First-principles data

| Crystal | Symmetry | Case | Method | Remark | Result |
|---|---|---|---|---|---|
| Ta₃V₃Rh₂ intermetallic | R32 | neutral tantalum-site vacancy, supercell size: 32 atoms, reference: pure elements | N12 | doubtful: it includes the strain energy of another functional's geometry | E_form 3.86 eV |
| MnP-type IrSi (110) | Pnma | thickness t = 8.4 Å | r²SCAN+D3(BJ) | doubtful: it includes the strain energy of another functional's geometry | specific surface energy 2.65 J m-2 |